Calculated properties

At the harmonic transition-state theory on optB88-vdW//rev-vdW-DF2 level, the surface step NH₃* + F* → NH₂* + HF* on the Ni/Si-terminated (111) face of NiSi (remark: the same calculation in rev-vdW-DF2 missed its lab check on barriers; a lower minimum than the products' lies just after the saddle) shows a log₁₀(k_−1/s⁻¹), reverse step, per site with θ = 1 for each reacting adsorbate, T = 300 °C of 11.7. At the harmonic transition-state theory on r²SCAN+rVV10//rev-vdW-DF2 level, NH(ads) → H(ads) + N(ads) on Mo(110) at 12.5 nm⁻² NH precoverage (A = 1.12 nm²) (remark: the same calculation in rev-vdW-DF2 missed its lab check on clean surfaces' barriers) shows a log₁₀(k_−1/s⁻¹), reverse step, per site with θ = 1 for each reacting adsorbate, T = 300 °C of -1.0. According to harmonic transition-state theory on RPBE//rev-vdW-DF2, cyclo[CH₂CH₂CH₂CH₂CHCH]* → cyclo[CH₂CH₂CH₂CHCHCH]* + H* on Cu(111) has a log₁₀(k_−1/s⁻¹), reverse step, per site with θ = 1 for each reacting adsorbate, T = 300 °C of 8.9 and a reactive sticking coefficient at 300 °C (log10) of -19.0. According to harmonic transition-state theory on RPBE//rev-vdW-DF2, the surface reaction CH₃C(CH₂)NH₂(ads) → CH₂C(CH₂)NH₂(ads) + H(ads) on the Mo/N-terminated (001) plane of β-Mo₂N (remark: the program warned about an electronic state) has a log₁₀(k_−1/s⁻¹), reverse step, per site with θ = 1 for each reacting adsorbate, T = 300 °C of 5.4. According to harmonic transition-state theory on rev-vdW-DF2, loss of one O atom from adsorbed WO₂F to the surface, forming WOF* and O*, on Si-terminated WSi₂(112) in the tetragonal phase (remark: this method missed its lab check on barriers; the surface itself rearranges; the saddle has no imaginary mode on a rigid slab; the barrier may be too low, as DFT didn't follow the whole path) has a log₁₀(k_−1/s⁻¹), reverse step, per site with θ = 1 for each reacting adsorbate, T = 300 °C of 3.5. According to harmonic transition-state theory on r²SCAN+rVV10//rev-vdW-DF2, the Al(CH₃)₂Cl₂* + Ti(CH₃)Cl₂* → Ti(CH₃)₂Cl₂* + Al(CH₃)Cl₂* step on the (110) surface of Al₃Ti with Al termination (remark: the same calculation in rev-vdW-DF2 missed its lab check on barriers; close to its periodic image, so may depend on the cell's size; only an estimate, as no saddle converged) has a log₁₀(k_−1/s⁻¹), reverse step, per site with θ = 1 for each reacting adsorbate, T = 300 °C of -0.4. At the harmonic transition-state theory on rev-vdW-DF2 level, the reaction Ti(CH3CH(CH3)O)3(CH3C(CH3)O)* → Ti(CH3CH(CH3)O)3* + CH3C(CH3)O* on Si-terminated C49-TiSi2(021) (axes a < c < b) (remark: this method missed its lab check on barriers; the surface itself rearranges; the barrier may be too low, as DFT didn't follow the whole path) shows a log₁₀(k_−1/s⁻¹), reverse step, per site with θ = 1 for each reacting adsorbate, T = 300 °C of 0.7. At the harmonic transition-state theory on RPBE//rev-vdW-DF2 level, CH₃CH(CH₂)CH₃ transfer from adsorbed Al(CH₃CH(CH₂)CH₃)3 to the Al/Ni-terminated NiAl(110) surface to leave adsorbed Al(CH₃CH(CH₂)CH₃)2 shows a log₁₀(k_−1/s⁻¹), reverse step, per site with θ = 1 for each reacting adsorbate, T = 300 °C of 6.1 and a reactive sticking coefficient at 300 °C (log10) of -14.0. According to harmonic transition-state theory on rev-vdW-DF2, *AlH(CH₃)F → *Al(CH₃)F + *H on the Al/Ir-terminated IrAl(110) facet (remark: this method missed its lab check on barriers; no saddle was found on the path) has a log₁₀(k_−1/s⁻¹), reverse step, per site with θ = 1 for each reacting adsorbate, T = 300 °C of 11.8 and a reactive sticking coefficient at 300 °C (log10) of 0.0. At the harmonic transition-state theory on r²SCAN+rVV10//rev-vdW-DF2 level, the reaction RhF5* + AlH3F* → RhHF5* + AlH2F* on Rh(111) (remark: the same calculation in rev-vdW-DF2 missed its lab check on barriers; a bond is so stretched that an adsorbate may be little more than its pieces; a much lower path may exist; only an estimate, as no saddle converged; the slab's lower magnetic state isn't used; further bonds break past the saddle) shows a log₁₀(k_−1/s⁻¹), reverse step, per site with θ = 1 for each reacting adsorbate, T = 300 °C of -0.5. According to harmonic transition-state theory on RPBE//rev-vdW-DF2, the reaction Al(CH3CH(CH2)CH3)2(Cp)* → Al(CH3CH(CH2)CH3)2* + (Cp)* on Al-terminated θ-CuAl2(001) (remark: an earlier saddle may be higher; no saddle was found on the path) has a log₁₀(k_−1/s⁻¹), reverse step, per site with θ = 1 for each reacting adsorbate, T = 300 °C of 6.0 and a reactive sticking coefficient at 300 °C (log10) of -10.7. At the harmonic transition-state theory on RPBE//rev-vdW-DF2 level, the reaction AlH2(acac)* → AlH(acac)* + H* on Al/Sc-terminated Al3Sc(111) (acac: acetylacetonate) shows a log₁₀(k_−1/s⁻¹), reverse step, per site with θ = 1 for each reacting adsorbate, T = 300 °C of 1.3 and a reactive sticking coefficient at 300 °C (log10) of -7.7. According to harmonic transition-state theory on rev-vdW-DF2, the decomposition of adsorbed SiCl₃N(C(CH₃)(NCH₃))(CH₃) to adsorbed N,N'-dimethylacetamidinate and adsorbed SiCl₃ over Si-terminated NiSi₂(111) (Me-amd: N,N'-dimethylacetamidinate) (remark: this method missed its lab check on barriers; only an estimate, as no saddle converged) has a log₁₀(k_−1/s⁻¹), reverse step, per site with θ = 1 for each reacting adsorbate, T = 300 °C of -5.1 and a reactive sticking coefficient at 300 °C (log10) of -9.5. At the harmonic transition-state theory on rev-vdW-DF2 level, the reaction SiCl2I2* → SiClI2* + Cl* on Si-terminated PtSi(011) (axes b < a < c) (remark: this method missed its lab check on barriers; a bond is so stretched that an adsorbate may be little more than its pieces; further bonds break past the saddle) shows a log₁₀(k_−1/s⁻¹), reverse step, per site with θ = 1 for each reacting adsorbate, T = 300 °C of -6.5. At the harmonic transition-state theory on optB88-vdW//rev-vdW-DF2 level, *Rh(C₂H₅)F₅ → *Rh(C₂H₄)F₅ + *H on the Al/Rh-terminated RhAl(110) facet (remark: the same calculation in rev-vdW-DF2 missed its lab check on barriers; only an estimate, as no saddle converged; a reactant or product has no intact minimum) shows a log₁₀(k_−1/s⁻¹), reverse step, per site with θ = 1 for each reacting adsorbate, T = 300 °C of 3.6. According to harmonic transition-state theory on rev-vdW-DF2, the reaction Co(iPr-dad)2* → Co(CH3CH(CH3)NCHCNCH(CH3)CH3)(iPr-dad)* + H* on Si-terminated CoSi2(111) (iPr-dad: 1,4-diisopropyl-1,4-diazabutadiene) (remark: this method missed its lab check on barriers; close to its periodic image, so may depend on the cell's size) has a log₁₀(k_−1/s⁻¹), reverse step, per site with θ = 1 for each reacting adsorbate, T = 300 °C of -15.2. According to harmonic transition-state theory on rev-vdW-DF2, the surface step BH₂OC(CF₃)(CHC(CF₃)(O))* → BHOC(CF₃)(CHC(CF₃)(O))* + H* on the Ir(211) surface (remark: this method missed its lab check on barriers; the barrier may be far too high, as the path may not begin at the reactant's lowest pose) has a log₁₀(k_−1/s⁻¹), reverse step, per site with θ = 1 for each reacting adsorbate, T = 300 °C of 3.0 and a reactive sticking coefficient at 300 °C (log10) of 0.0. At the harmonic transition-state theory on RPBE//rev-vdW-DF2 level, the reaction Co(tmeda)(C2H5)Cl* → Co(tmeda)Cl* + C2H5* on Al/Co-terminated CoAl(110) (tmeda: tetramethylethylenediamine) (remark: a lower path, on which other bonds change too, may exist; no saddle, as the path falls straight to the products) shows a log₁₀(k_−1/s⁻¹), reverse step, per site with θ = 1 for each reacting adsorbate, T = 300 °C of 0.6. According to harmonic transition-state theory on RPBE//rev-vdW-DF2, the dissociation of adsorbed SiCl₄ into adsorbed SiCl₃ and Cl on Ru(0001) has a log₁₀(k_−1/s⁻¹), reverse step, per site with θ = 1 for each reacting adsorbate, T = 300 °C of -9.2 and a reactive sticking coefficient at 300 °C (log10) of -13.0. According to harmonic transition-state theory on rev-vdW-DF2, the Al(CH₃)₃Cl* + RuCl₃* → Al(CH₃)₂Cl* + Ru(CH₃)Cl₃* step on the (100) surface of RuAl with Al termination (remark: this method missed its lab check on barriers; close to its periodic image, so may depend on the cell's size; the barrier may be far too high, as the path may not begin at the reactant's lowest pose; only an estimate, as no saddle converged) has a log₁₀(k_−1/s⁻¹), reverse step, per site with θ = 1 for each reacting adsorbate, T = 300 °C of -1.4. According to harmonic transition-state theory on RPBE//rev-vdW-DF2, dissociation of adsorbed SiI₂OC(CH₃)(CHC(CH₃)(O)) into adsorbed acetylacetonate (acac) and adsorbed SiI₂ on the Co/Si-terminated (100) surface of CoSi (acac: acetylacetonate) (remark: the barrier may be too low, as DFT didn't follow the whole path) has a log₁₀(k_−1/s⁻¹), reverse step, per site with θ = 1 for each reacting adsorbate, T = 300 °C of 5.7. According to harmonic transition-state theory on RPBE//rev-vdW-DF2, iodine transfer from adsorbed SiI₃CH₃ to the Si-terminated (10-11) surface of hexagonal MoSi₂ to form adsorbed SiI₂CH₃ (remark: the surface itself rearranges) has a log₁₀(k_−1/s⁻¹), reverse step, per site with θ = 1 for each reacting adsorbate, T = 300 °C of 2.1 and a reactive sticking coefficient at 300 °C (log10) of -13.1. At the harmonic transition-state theory on r²SCAN+rVV10//rev-vdW-DF2 level, CH₂NH₂_ads → CHNH₂_ads + H_ads on silicon-terminated TaSi₂(10-12) (remark: the same calculation in rev-vdW-DF2 missed its lab check on barriers; the surface itself rearranges) shows a log₁₀(k_−1/s⁻¹), reverse step, per site with θ = 1 for each reacting adsorbate, T = 300 °C of 5.0. According to harmonic transition-state theory on RPBE//rev-vdW-DF2, the reaction W((CH3)3CN)2* + O* → W(CH3C(CH2)(CH3)N)((CH3)3CN)* + OH* on W(110) (remark: a ligand is bound by another atom than usual) has a log₁₀(k_−1/s⁻¹), reverse step, per site with θ = 1 for each reacting adsorbate, T = 300 °C of 5.6. At the harmonic transition-state theory on optB88-vdW//rev-vdW-DF2 level, the reaction Ta(CH3)Cl4* → TaCl4* + CH3* on Al-terminated Al3Ta(110) (remark: the same calculation in rev-vdW-DF2 missed its lab check on barriers; the program warned about an electronic state) shows a log₁₀(k_−1/s⁻¹), reverse step, per site with θ = 1 for each reacting adsorbate, T = 300 °C of -0.1.